crystal; symmetry; case; method; result
GaInAl2O6; P-3m1; in the ScInAl2O6 lattice; HSE06 hybrid DFT; "average nearest-neighbor distance 1.932 Å; average Ga-site bond length (6 nearest neighbors) 2.088 Å"
MgZr2Rh3; P4/mmm; in the MgTi2Rh3 lattice; r2SCAN meta-GGA; "average nearest-neighbor distance 2.664 Å; average Zr-site bond length (8 nearest neighbors) 2.702 Å"
SrCuSn3; I4mm; in the SrCuGe3 lattice; r2SCAN meta-GGA; "average nearest-neighbor distance 2.564 Å; first-shell ⟨d⟩ at the Sn site 2.649 Å"
Nb2O5; C2/m; under uniaxial strain of +3% in the [001] direction, other dimensions fixed; r2SCAN meta-GGA; "average nearest-neighbor distance 1.856 Å; smallest first-neighbour distance of niobium 1.815 Å; distance from niobium to the furthest atom in its first coordination sphere 2.141 Å"
O3-NaCoO2; R-3m; +2% biaxial strain in the (0001) plane, other dimensions held; DFT (PBEsol); "average nearest-neighbor distance 2.049 Å; smallest first-neighbour distance of oxygen 1.947 Å; distance from oxygen to the furthest atom in its first coordination sphere 1.947 Å"
AcScTeO6; P312; under uniaxial strain of +2% in the [0001] direction, other dimensions fixed; HSE06 hybrid DFT; "average nearest-neighbor distance 2.018 Å; smallest first-neighbour distance of actinium 2.567 Å; distance from actinium to the furthest atom in its first coordination sphere 2.567 Å"
LaMgAg2In2; P-3m1; in the SrMgAg2In2 lattice; r2SCAN meta-GGA; "average nearest-neighbor distance 2.934 Å; average La-site bond length (14 nearest neighbors) 3.610 Å"
In3Li; Pm-3m; in the In3Ga lattice; r2SCAN meta-GGA; "average nearest-neighbor distance 3.243 Å; average Li-site bond length (12 nearest neighbors) 3.243 Å"
AlIn3P3Sb; Pm; under uniaxial strain of +2.4% in the [100] direction, other dimensions fixed; r2SCAN meta-GGA; "average nearest-neighbor distance 2.528 Å; smallest first-neighbour distance of indium 2.576 Å; distance from indium to the furthest atom in its first coordination sphere 2.811 Å"
Ba4SrO5; I4/m; shear strain of +3.38% between the [110] and [001] directions; r2SCAN meta-GGA; "average nearest-neighbor distance 2.665 Å; smallest first-neighbour distance of oxygen 2.610 Å; distance from oxygen to the furthest atom in its first coordination sphere 2.880 Å"
BaS3; P-421m; in the BaSe3 lattice; DFT (PBEsol); "average nearest-neighbor distance 2.400 Å; first-shell ⟨d⟩ at the S site 2.099 Å"
Ru2NiAl3; P4/mmm; on the lattice of Ru2RhAl3; DFT (PBEsol); "average nearest-neighbor distance 2.564 Å; average Ni-site bond length (8 nearest neighbors) 2.563 Å"
LiCu6Ge; P-6m2; in the PdCu6Ge lattice; r2SCAN meta-GGA; "average nearest-neighbor distance 2.577 Å; average Li-site bond length (12 nearest neighbors) 2.600 Å"
wurtzite InSb; -; shear strain of +1.8% between the [1-100] and [0001] directions; r2SCAN meta-GGA; "average nearest-neighbor distance 2.833 Å; smallest first-neighbour distance of indium 2.832 Å; distance from indium to the furthest atom in its first coordination sphere 2.847 Å"
Ni2Ga2Sn; P-3m1; -4.5% (0001) biaxial strain, out-of-plane dimension fixed; r2SCAN meta-GGA; "average nearest-neighbor distance 2.357 Å; smallest first-neighbour distance of nickel 2.330 Å; distance from nickel to the furthest atom in its first coordination sphere 2.796 Å"
CsSnH; Ama2; shear strain of +2.25% between the [010] and [100] directions; HSE06 hybrid DFT; "average nearest-neighbor distance 2.166 Å; smallest first-neighbour distance of hydrogen 1.798 Å; distance from hydrogen to the furthest atom in its first coordination sphere 1.798 Å"
GeTe2; P42/mnm; -; r2SCAN meta-GGA; "average nearest-neighbor distance 2.806 Å; cell parameter a 6.653 Å; unit cell dimension c 4.164 Å; average Te-site bond length (3 nearest neighbors) 2.812 Å"
Rb2K2SeS; Pmn21; +1% (010) biaxial strain, out-of-plane dimension fixed; r2SCAN meta-GGA; "average nearest-neighbor distance 3.284 Å; smallest first-neighbour distance of potassium 3.176 Å; distance from potassium to the furthest atom in its first coordination sphere 3.320 Å"
PtPdNi2Si2; P4mm; under uniaxial strain of +1.6% in the [001] direction, other dimensions fixed; r2SCAN meta-GGA; "average nearest-neighbor distance 2.339 Å; smallest first-neighbour distance of platinum 2.402 Å; distance from platinum to the furthest atom in its first coordination sphere 2.998 Å"
L12-ordered Ni3Co; -; -; r2SCAN meta-GGA; "average nearest-neighbor distance 2.467 Å; cell parameter a 3.488 Å; average Co-site bond length (12 nearest neighbors) 2.467 Å"
CuBiTiS4; Imma; on the lattice of CuBiHfS4; r2SCAN meta-GGA; "average nearest-neighbor distance 2.458 Å; average Ti-site bond length (6 nearest neighbors) 2.516 Å"
TiCu2Ga; Fm-3m; on the lattice of TiCu2Al; r2SCAN meta-GGA; "average nearest-neighbor distance 2.590 Å; average Ga-site bond length (8 nearest neighbors) 2.590 Å"
Cd4Pb2SSe5; P3m1; in the Cd4Hg2SSe5 lattice; r2SCAN meta-GGA; "average nearest-neighbor distance 2.633 Å; average Pb-site bond length (4 nearest neighbors) 2.832 Å"
SrCu2SiSe4; I-42m; on the lattice of CaCu2SiSe4; r2SCAN meta-GGA; "average nearest-neighbor distance 2.394 Å; average Sr-site bond length (4 nearest neighbors) 2.949 Å"
SrAl4O7; C2/c; +2% (001) biaxial strain, out-of-plane dimension fixed; r2SCAN meta-GGA; "average nearest-neighbor distance 1.827 Å; smallest first-neighbour distance of strontium 2.575 Å; distance from strontium to the furthest atom in its first coordination sphere 2.789 Å"
LiAg3; Pm-3m; in the PtAg3 lattice; r2SCAN meta-GGA; "average nearest-neighbor distance 2.865 Å; average Li-site bond length (12 nearest neighbors) 2.865 Å"
WRu; Pm-3m; in the TiRu lattice; DFT (PBEsol); "average nearest-neighbor distance 2.639 Å; average W-site bond length (8 nearest neighbors) 2.639 Å"
Cd2Sn4Se5Te; P3m1; in the Pb2Sn4Se5Te lattice; r2SCAN meta-GGA; "average nearest-neighbor distance 2.858 Å; average Cd-site bond length (6 nearest neighbors) 3.028 Å"
CaLu2AlO; P4/mmm; on the lattice of CaY2AlO; r2SCAN meta-GGA; "average nearest-neighbor distance 2.562 Å; average Lu-site bond length (2 nearest neighbors) 2.375 Å"
Ga3PAs2; I-4m2; +2.4% (001) biaxial strain, out-of-plane dimension fixed; r2SCAN meta-GGA; "average nearest-neighbor distance 2.452 Å; smallest first-neighbour distance of gallium 2.426 Å; distance from gallium to the furthest atom in its first coordination sphere 2.479 Å"
Mg6Ag2Pd; P-3m1; in the Mg6Rh2Pd lattice; r2SCAN meta-GGA; "average nearest-neighbor distance 2.696 Å; average Ag-site bond length (14 nearest neighbors) 2.965 Å"
CuNiGaAl; P4mm; in the PdNiGaAl lattice; r2SCAN meta-GGA; "average nearest-neighbor distance 2.540 Å; average Cu-site bond length (14 nearest neighbors) 2.770 Å"